Rb$_4$Zn$_2$PbSn in Amm2, neutral Sn antisite on the Pb site (SnPb), 32-site supercell, all Δμ = 0 relative to the elemental phases by DFT (PBEsol) → formation energy -0.26 eV
La3Sc2Ge3 in P63/mcm, neutral N interstitial, 32-atom cell, from the pure elements by r2SCAN+SOC → formation energy -3.23 eV
NbW6Mo in P4/mmm, neutral W vacancy (site 3 of 3), 32-atom cell, from the pure elements by N12 (remark: doubtful: it includes the strain energy of another functional's geometry) → formation energy 3.90 eV
Si$_2$GeSn in P3m1, neutral Sn antisite on the Ge site (SnGe) (next to 1 Si and 3 Sn), 36-site supercell, all Δμ = 0 relative to the elemental phases by hybrid DFT (HSE06) → formation energy 0.62 eV
Ga$_6$PAs$_4$Sb in Pmm2, neutral Sb antisite on the Ga site (SbGa) (site 3 of 6), 24-site supercell, all Δμ = 0 relative to the elemental phases by DFT (PBEsol) (remark: doubtful) → formation energy 2.17 eV
MgCu$_2$P$_2$O$_8$ in P1, neutral interstitial P (P$_\text{i}$), 26-site supercell, all Δμ = 0 relative to the elemental phases by MACE-MPA-0 (machine-learned potential) → formation energy 1.30 eV
Hg2TeBr3 in P21/c, neutral Hg vacancy (4-fold site), 24-atom cell, from the pure elements by PBEsol+D3(BJ) (remark: doubtful: it includes the strain energy of another functional's geometry) → formation energy 1.96 eV
LaAgIn5 in P4/mmm, neutral In vacancy (11-fold site), 28-atom cell, from the pure elements by r2SCAN+SOC (remark: doubtful: it includes the strain energy of another functional's geometry) → formation energy 0.81 eV
Ti$_4$ZnInN$_2$ in P$\bar{6}$m2, neutral Zn antisite on the In site (ZnIn), 32-site supercell, all Δμ = 0 relative to the elemental phases by PET-OMat-S (machine-learned potential) → formation energy 0.04 eV
ScVF6 in Fm-3m, neutral V-on-Sc antisite, 32-atom cell, from the pure elements by r2SCAN+rVV10 (remark: doubtful: the cells may be in different spin or electronic states, so their differences needn't come from the stated change) → formation energy 3.93 eV
Ga$_3$AlSe$_2$S$_2$ in P3m1, neutral Al vacancy (VAl), 32-site supercell, all Δμ = 0 relative to the elemental phases by DFT (LDA) (remark: doubtful: it includes the strain energy of another functional's geometry) → formation energy 3.35 eV
PtNb$_2$S$_4$Se$_2$ in C2/m, neutral Nb vacancy (VNb), 27-site supercell, all Δμ = 0 relative to the elemental phases by DFT (LDA) (remark: doubtful: it includes the strain energy of another functional's geometry) → formation energy 6.53 eV